{"formula": "Y-substituted Pbca Hf0.5Zr0.5O2 (antipolar orthorhombic), Y/(all cations) = 6.25%, compensating O vacancy site fraction = 1.56%", "case": "εxx = εyy = 0% referred to the polar phase's (001) plane, this phase's own lowest-energy orientation, one SQS realization, Hf15Zr15Y2O63", "xc": "r2SCAN+rVV10", "effective coordination number of Y": 6.4, "mean bond length of Y [Å]": 2.259, "effective coordination number of Hf": 6.8, "mean bond length of Hf [Å]": 2.136, "effective coordination number of Zr": 6.7, "mean bond length of Zr [Å]": 2.149}